DFT results

| formula | symmetry | system | theory | density of states within about 0.2 eV of the Fermi level [states/eV per atom] |
|---|---|---|---|---|
| Zr₂TiN₃(001) surface | I4/mmm | 20.3 Å thick | r2SCAN+rVV10 | 0.354 |
| Hf3Ge2 | P4/mbm | - | PBE | 0.695 |